Computed values

| formula | system | functional | remark | result |
|---|---|---|---|---|
| a-InGaZnO4 | O atom (bonded to 1 In, 1 Ga and 2 Zn; 3.00 Å from the defect) at an O vacancy holding one H (charge +1; as H on metal; the missing O was bonded to 1 In, 1 Ga and 1 Zn; nearest metals Ga at 2.0 Å, In at 2.3 Å, Zn at 2.5 Å, Ga at 2.8 Å and Ga at 3.2 Å) | LAK on r2SCAN geometries | such values missed their lab check; a learned potential made the glass | quadrupole coupling C_Q of ¹⁷O -2.86 MHz |
| amorphous In-Ga-Zn oxide (In:Ga:Zn = 2:2:1) | O atom (bonded to 1 In, 1 Ga and 1 Zn; 3.36 Å from the defect) at interstitial H (charge +1; as a hydroxyl; nearest metals Ga at 2.3 Å, Ga at 2.5 Å, Ga at 2.6 Å, In at 2.7 Å and In at 3.5 Å) | r2SCAN | such values missed their lab check; a learned potential made the glass; includes a lasting rearrangement of the glass | quadrupole coupling C_Q of ¹⁷O 5.82 MHz; field-gradient asymmetry η 0.40 |
| In-Ga-Zn oxide (amorphous, 5:1:3 metal atomic ratio) | O atom (bonded to 2 In and 2 Zn; to 3 In and 2 Zn without the defect; 2.65 Å from the defect) at an O vacancy holding one H (charge +1; as H on metal; the missing O was bonded to 3 In and 1 Zn; nearest metals In at 2.0 Å, In at 2.4 Å, In at 2.5 Å, Zn at 2.9 Å and In at 3.4 Å) | LAK on r2SCAN geometries | such values missed their lab check; a learned potential made the glass; the structure isn't a minimum in HSE06 | quadrupole coupling C_Q of ¹⁷O -1.78 MHz |
| a-Ga2O3 | O atom (bonded to 3 Ga at 1.83 to 1.95 Å) (the lower in coupling of 2 such), pristine structure from quench run 1 | HSE06 on r2SCAN geometries | such values missed their lab check; a learned potential made the glass | quadrupole coupling C_Q of ¹⁷O -4.86 MHz |
| In-Ga-Zn oxide (amorphous, 1:1:4 metal atomic ratio) | O atom (bonded to 1 Ga and 3 Zn; 3.74 Å from the defect) at interstitial H (charge +1; as a hydroxyl; nearest metals Zn at 2.3 Å, Zn at 2.5 Å, Zn at 2.5 Å, In at 2.6 Å and Ga at 2.7 Å) | HSE06 on r2SCAN geometries | such values missed their lab check; a learned potential made the glass | quadrupole coupling C_Q of ¹⁷O 2.27 MHz |
| amorphous In-Ga-Zn oxide (In:Ga:Zn = 1:2:1) | O atom (bonded to 1 In, 2 Ga and 1 Zn; 3.82 Å from the defect) at an O vacancy holding one H (charge +1; as H on metal; the missing O was bonded to 1 In, 1 Ga and 1 Zn; nearest metals Ga at 1.7 Å, Zn at 1.9 Å, In at 2.9 Å, Zn at 3.5 Å and Ga at 3.5 Å) | LAK on r2SCAN geometries | such values missed their lab check; a learned potential made the glass; includes a lasting rearrangement of the glass | quadrupole coupling C_Q of ¹⁷O 4.24 MHz |
| indium zinc oxide (amorphous, 2 In per 1 Zn) | O atom (bonded to 2 In and 2 Zn; 3.55 Å from the defect) at an O vacancy holding one H (charge +1; as H on metal; the missing O was bonded to 2 In and 2 Zn; nearest metals In at 2.1 Å, Zn at 2.2 Å, Zn at 2.6 Å, In at 2.6 Å and Zn at 3.3 Å) | HSE06 on r2SCAN geometries | such values missed their lab check; a learned potential made the glass | quadrupole coupling C_Q of ¹⁷O 2.93 MHz |
| indium zinc oxide (amorphous, 1 In per 3 Zn) | O atom (bonded to 2 In and 2 Zn; 3.89 Å from the defect) at interstitial H (charge +1; as a hydroxyl; nearest metals Zn at 2.3 Å, Zn at 2.4 Å, Zn at 2.5 Å, Zn at 2.6 Å and Zn at 2.7 Å) | LAK on r2SCAN geometries | such values missed their lab check; a learned potential made the glass | quadrupole coupling C_Q of ¹⁷O 2.39 MHz |